DFT results

Compound, System, Functional, Remark, Work function φ [eV]
GaCuSeTe, freestanding sheet, revPBE, doubtful, 4.69